We ran MS2 on rh-In₂O₃ and found that its m_e* is 0.16 m0. As measured, In2O3 (Ia-3) has an electron mass of 0.3 m_e (crystalline).